Computed values

1. MoNbAs₃ [C2/m], Si atom occupying an As lattice site (next to 3 Mo and 1 Nb), 1 of 18 replaced: rev-vdW-DF2 density of states N(E) averaged over approximately EF ± 0.4 eV 0.472 states/eV per atom